Simulation summary

Task: estimate the r²SCAN result for Cs2SnPbBr3Cl3 (Pmmm) (remark: doubtful: it includes the strain energy of another functional's geometry).
Answer: ΔH_f -1.61 eV per atom

Task: estimate the SevenNet-0 (machine-learned potential) result for YSc7N8 (Cmmm).
Answer: ΔH_f -1.91 eV per atom